Calculated properties

N_Si + H near the Si2N2O/Si(001) interface, 3.9 Å into the Si from interface 1 by r2SCAN (remark: one site in one model; includes a wider rearrangement of the stack; not checked against measurements) → binding energy of H relative to a free H atom (positive if bound), charge state 0 before and after binding 3.82 eV, hydrogen binding energy referenced to the free atom for a Fermi level at the silicon conduction band edge (positive when bound) 3.59 eV
Si substituting for Hf, with H added, near the a-HfO2/a-InGaZnO4 interface, 2.6 Å into the amorphous HfO2 from interface 1 by HSE06 (remark: one site in one model; its depth differs with its charge; not checked against measurements) → binding energy of H relative to a free H atom (positive if bound), charge state +1 before and after binding 4.83 eV, E_bind of H (isolated-atom reference, positive = stable against loss of the atom), EF at the amorphous InGaZnO4 CBM 3.51 eV
N on C's site with added H near the interface of nitrided SiO2 on the polar faces of 4H-SiC, 1.4 Å into the 4H-SiC from interface 1, the Si face, (0001), of 4H-SiC against nitrided SiO2 by r2SCAN (remark: one site in one model; its depth differs with its charge; not checked against measurements) → binding energy of H relative to a free H atom (positive if bound), charge state +1 before and after binding 0.14 eV, binding energy of H relative to the gas-phase atom (Fermi energy at the valence-band maximum of 4H-SiC, positive if favourable) 2.80 eV, hydrogen binding energy referenced to the isolated atom (Fermi energy at the center of the 4H-SiC bandgap, positive if favorable) 1.50 eV
F on N's site with added H near the interface of SiO2 on the polar faces of GaN, 3.2 Å into the GaN from interface 1, the Ga face, (0001), of GaN against SiO2 by HISS (remark: one site in one model; its depth differs with its charge; not checked against measurements) → binding energy of H relative to a free H atom (positive if bound), charge state +2 before and after binding 0.05 eV, binding energy of H relative to a free H atom (positive if bound), charge state +1 before and after binding 2.84 eV
C substituting for O, with H added, near the a-Al2O3/a-InGaZnO4 interface, 2.8 Å into the amorphous InGaZnO4 from interface 1 by HSE06 (remark: one site in one model; includes a wider rearrangement of the stack; an unsure charge correction; its depth differs with its charge; not checked against measurements) → binding energy of H relative to a free H atom (positive if bound), charge state +4 before and after binding 1.66 eV
Ge on Ga's site with added H near the interface of Si3N4 on the polar faces of GaN, 3.2 Å into the GaN from interface 1, the Ga face, (0001), of GaN against Si3N4 by HSE06 (remark: one site in one model; the passivant doesn't stay bonded at the defect; not checked against measurements) → energy released on binding a free H atom when EF lies at the top of the GaN valence band 3.17 eV, binding energy relative to an isolated H atom with the Fermi level at midgap of GaN (positive = bound) 1.57 eV
near-interface O dangling-bond defect (O bonded to two Hf) with additional H in a-HfO2/monolayer WS2, 1.2 Å into the amorphous HfO2 from interface 2 by HSE06+D3(BJ) (remark: one site in one model; the defect moves or rebonds away from this site; a lower structure may be missing; not checked against measurements) → passivation energy relative to a free H atom (positive for binding), EF at the valence-band edge of monolayer WS2 4.61 eV
C on O's site with added H near the interface of amorphous HfO2 on amorphous InGa3Zn2O8, 0.1 Å into the amorphous HfO2 from interface 1 by HSE06 (remark: one site in one model; includes a wider rearrangement of the stack; not checked against measurements) → binding energy of H relative to a free H atom (positive if bound), charge state 0 before and after binding 2.77 eV
C on O's site with added H near the interface of amorphous SiO2 on amorphous InGaZnO4, 6.7 Å into the amorphous InGaZnO4 from interface 2 by HSE06 (remark: one site in one model; includes a wider rearrangement of the stack; an unsure charge correction; the passivant doesn't stay bonded at the defect; not checked against measurements) → binding energy of H relative to a free H atom (positive if bound), charge state +5 before and after binding 4.54 eV